DFT results

Within G0W0 from r2SCAN, Si1 Ti2 (space group I4/mmm, tetragonal) is found to have an excited-electron lifetime at 2 eV from one-shot GW of 3.9 fs, a hot-electron inelastic mean free path at 2 eV calculated with G0W0 of 1.0 nm, a hot-electron inelastic mean free path at 5 eV calculated with G0W0 of 0.5 nm, a G0W0 hole lifetime at 2 eV of 3.0 fs and a hole IMFP at 2 eV (G0W0) of 0.9 nm.
Ni5SiB (space group P4/mmm) was studied in r2SCAN meta-GGA (remark: the magnetic order is undecided), where its net magnetic moment μ equals 0.06 μ_B/atom.
Ba3 O6 Se1 (space group R-3, rhombohedral) was studied in r2SCANh, where its V/N equals 15.7 Å³/atom.
Within r2SCAN meta-GGA, BaGa2SiSe6 (space group P1) is found to have a κ_L along the highest-κ direction at 300 K (r2SCAN, BTE) of 0.77 W m-1 K-1.
Within Meep, on r2SCAN+U with the gap of HSE06, Br2 Ni5 O12 S4 (space group P-1, triclinic) (gap: HSE06, wavelength: 193, period: 100, width: 30, height: 150) is found to have a wire-grid extinction ratio (ER) at λ = 193 nm of 6.9 dB and a pass-axis transmittance of the wire grid at 193 nm of 65 %.
Within r2SCAN meta-GGA, Ga1 Ni1 Zr1 (space group P-62m, hexagonal) is found to have a net magnetic moment μ of 0.00 μ_B/atom.
Within r2SCAN+rVV10, Bi2 In2 Se5 (space group P-3m1, trigonal) is found to have a ΔE_f of -0.48 eV per atom.
Within strained cells' levels (r2SCAN, without spin-orbit coupling), Al4 Ge1 Sb2 Te1 (space group I-42m, tetragonal) is found to have a hole deformation potential of 1.9 eV.
C1 Ti2 Tl1 (space group P63/mmc, hexagonal) was studied in r2SCAN meta-GGA, where its ρ equals 8.49 g/cm3, its E_compound − E_competing phases equals -42 meV/atom, its cohesive energy per atom equals 5.45 eV per atom and its D(E_F) equals 0.28 per eV per atom. In the lab, it shows a density of 8.63 g/cm³ (theoretical density from lattice parameters).
Within r2SCAN meta-GGA, B4 Nb1 V2 (space group Immm, orthorhombic) is found to have a bulk elastic modulus of 291 GPa.
CaCoTi(PO4)3 (space group R3c) was studied in r2SCAN+U, where its shear elastic modulus equals 54 GPa and its modulus of elasticity equals 142 GPa.
hexagonal Be3N2 was studied in r2SCAN meta-GGA, where its principal EFG component V_zz at N equals 2.54 10²¹ V/m², its EFG asymmetry parameter η at N equals 0.00 and its quadrupole coupling constant (QCC) of ¹⁴N equals 1.255 MHz.
La5B2O2N4 (space group C2/m) (gap: HSE06, wavelength: 248, period: 100, width: 30, height: 150) was studied in PBEsol, with independent particles, where its 248 nm refractive index (RI) of the film equals 2.53 and its k (film, λ = 248 nm) equals 1.15.
Within HSE06+D3, Al2HfF6 (space group P-3m1) is found to have a maximum phonon frequency ω_max at Γ (HSE06, no NAC) of 656 cm^-1.
Within r2SCAN meta-GGA, InAl2As3 (space group Cc) is found to have a r2SCAN high-frequency relative permittivity of 9.19.
Within r2SCAN meta-GGA, the Ag1 Cu1 Zn2(210) surface (space group Fm-3m, cubic) is found to have a surface energy σ of 1.21 J m⁻².
Within isotropic Eliashberg theory in r2SCAN, Ga2 Ni3 Sr1 (space group P6/mmm, hexagonal) is found to have a superconducting T_c within the isotropic approximation to Eliashberg theory of 0.0 K.
C4 Ta1 V5 (space group C2/m, monoclinic) was studied in r2SCAN meta-GGA, where its V/N equals 10.8 Å³/atom.
Ir5 Ta1 (space group P4/mmm, tetragonal) was studied in r2SCAN+rVV10, where its net magnetic moment μ equals 0.00 μ_B/atom.
SrTiN2 (space group P4/nmm) (temperature: 300) was studied in HSE06 hybrid DFT, where its lattice thermal conductivity along the most conductive direction at 300 K from the Boltzmann transport equation with HSE06 equals 11.39 W m-1 K-1, its average isotopically pure lattice thermal conductivity at 300 K (BTE, HSE06) equals 10.73 W m-1 K-1, its proportion of heat-carrying phonon scattering due to 4-phonon interactions at 300 K (Peierls-Boltzmann equation, HSE06 hybrid functional) equals 6.2 %, its HSE06 BTE mean free path Λ_50 at 50% thermal conductivity accumulation at 300 K equals 26.2 nm, its lattice contribution to the a-axis thermal conductivity at 300 K (HSE06 + BTE) equals 11.39 W m-1 K-1 and its BTE-calculated LTC along the b axis at 300 K using HSE06 equals 11.39 W m-1 K-1.
Within r2SCAN meta-GGA, Ge1 Ni1 Pt2 (space group P4/mmm, tetragonal) is found to have a ΔE_f of -0.27 eV per atom.
Ge1 S2 (space group Fdd2, orthorhombic) was studied in r2SCAN meta-GGA, where its bulk elastic modulus equals 13 GPa. When Ge1 S2 (amorphous) is measured, the bulk modulus is 13.5 GPa.
Within r2SCAN with the gap of HSE06, with independent particles, La1 O6 Ru1 Sr1 Zn1 (space group Pc, monoclinic) is found to have a k (film, λ = 365 nm) of 0.40 and a 365 nm refractive index (RI) of the film of 2.71.
Within r2SCAN meta-GGA, the As2 O8 Zn3(011) surface (space group P21/c, monoclinic) is found to have an ionization potential (IP) of 7.82 eV.
Ba4HgO (space group Cmcm) was studied in r2SCAN, from the optical spectrum, where its Drude plasma energy ħω_p equals 1.58 eV.
Within r2SCAN meta-GGA, the Ba1 La1 Mg1 O6 Ru1(211) surface (space group Cm, monoclinic) is found to have a surface energy σ of 1.33 J m⁻².
Mo1 Os3 (space group P63/mmc, hexagonal) (wavelength: 633, thickness: 10) was studied in r2SCAN meta-GGA, where its plasma energy (minimum over polarisation directions) equals 5.27 eV, its second-largest principal plasma energy ħω_p as a fraction of the largest equals 0.61, its optical reflectance for 633 nm light equals 51 %, its −ε′/ε″ (633 nm) equals 0.00, its L* equals 77 and its a* equals 2.
Within HSE06 hybrid DFT, Cs1 Cu3 Er2 Se5 (space group Cmcm, orthorhombic) (remark: 4f levels left out) is found to have a computed band gap E_g of 2.13 eV.
Os1 Ta2 W1 (space group Fm-3m, cubic) was studied in r2SCAN meta-GGA, where its shear elastic modulus equals 145 GPa and its modulus of elasticity equals 373 GPa.
Ca1 In2 Pd1 (space group Cmcm, orthorhombic) was studied in r2SCAN+rVV10, where its shear elastic modulus equals 30 GPa and its modulus of elasticity equals 80 GPa.
Within r2SCAN+rVV10, P1 Sb1 Sn1 Zn1 (space group Cc, monoclinic) is found to have a ΔE_f of -0.15 eV per atom.
Within optB86b-vdW, C1 N1 Zr2 (space group R-3m, rhombohedral) is found to have a ρ of 6.94 g/cm3, an E_compound − E_competing phases of 8 meV/atom and a D(E_F) of 0.26 per eV per atom.